According to r²SCAN+D3(BJ), Zn4BeSTe4 (I-4, no. 82) has a hole mass (harmonic mean over directions) of 0.292 m_e. At the SG4 level, YScInN3 (P3m1) (remark: doubtful) shows a hole mass (harmonic mean over directions) of 0.413 m_e. At the r²SCAN+D4 level, Li4HF3 (Pm-3m, no. 221) shows a hole mass (harmonic mean over directions) of 2.096 m_e. At the PBEsol level, Pt4Ti4Ge3Si (Amm2, no. 38) shows a hole mass (harmonic mean over directions) of 0.671 m_e, a shear modulus (Hill average) of 66.51 GPa, a Young's modulus (Hill average) of 176.5 GPa, a Poisson's ratio (Hill average) of 0.327 and a longitudinal speed of sound in a polycrystal of 5.128 km/s. According to PBEsol, Sr2BaCaMg2P2As2 (Cm) has a hole mass (harmonic mean over directions) of 0.480 m_e, a shear modulus (Hill average) of 27.17 GPa, a Young's modulus (Hill average) of 67.73 GPa, a highest zone-centre vibration of the computed cell of 332.5 cm⁻¹, an energy of mixing from SrCaMgPAs and SrBaMgPAs in the Cmc21 structure of 14.56 meV/atom and a Poisson's ratio (Hill average) of 0.246. At the WC level, SnMgK2Te4 (I-42m, no. 121) shows a hole mass (harmonic mean over directions) of 0.627 m_e. At the HLE17 level, NbBiSr2O6 (R-3, no. 148) shows a hole mass (harmonic mean over directions) of 0.506 m_e. According to PBEsol, SrBaKRbCl6 (R3, no. 146) (remark: doubtful) has a hole mass (harmonic mean over directions) of 5.808 m_e. At the r²SCAN+D3(BJ) level, Ba5SrB2P2O6 (P-6m2) (remark: doubtful) shows a hole mass (harmonic mean over directions) of 0.871 m_e. According to HISS, PbCl2F (I4/mmm, no. 139) has a hole mass (harmonic mean over directions) of 0.454 m_e. According to PBEsol+D3(BJ), CdZnMg2Te4 (Pm, no. 6) has a hole mass (harmonic mean over directions) of 0.309 m_e. According to PBEsol, GeHfO3 (R3m, no. 160) has a hole mass (harmonic mean over directions) of 1.387 m_e, a shear modulus (Hill average) of 46.24 GPa, a Young's modulus (Hill average) of 123.5 GPa, a highest zone-centre vibration of the computed cell of 808.3 cm⁻¹, a Poisson's ratio (Hill average) of 0.335 and a longitudinal speed of sound in a polycrystal of 5.119 km/s. According to PBEsol, CdB2SiO6 (R-3, no. 148) has a hole mass (harmonic mean over directions) of 1.660 m_e, a shear modulus (Hill average) of 80.46 GPa, a Young's modulus (Hill average) of 208.7 GPa, an elastic constant C11 of 405.9 GPa and an elastic constant C12 of 130.4 GPa. According to mTASK, AlInSe3 (C2/m, no. 12) has a hole mass (harmonic mean over directions) of 1.456 m_e. At the LDA level, AgCd2InS4 (I-42m) shows a hole mass (harmonic mean over directions) of 0.189 m_e, a shear modulus (Hill average) of 17.49 GPa, a Young's modulus (Hill average) of 48.22 GPa, an elastic constant C11 of 79.02 GPa and an elastic constant C12 of 59.87 GPa. According to r2SCAN, SnCdLi2Te4 (I-4, no. 82) has a hole mass (harmonic mean over directions) of 0.403 m_e and a highest zone-centre vibration of the computed cell of 314.9 cm⁻¹.